Computed values

Calculations on an O atom (bonded to 2 In and 2 Zn; 3.12 Å from the defect) at an O vacancy holding one H (charge +1; as H on metal; the missing O was bonded to 2 In and 1 Zn; nearest metals In at 2.0 Å, In at 2.1 Å, Zn at 2.2 Å, Zn at 3.1 Å and Ga at 3.2 Å) in low-density non-crystalline InGaZnO4 (mass density 5.24 g/cm³) with r²SCAN (remark: such values missed their lab check; a learned potential made the glass) yield a ¹⁷O C_Q of -2.07 MHz and a ηQ of 0.53.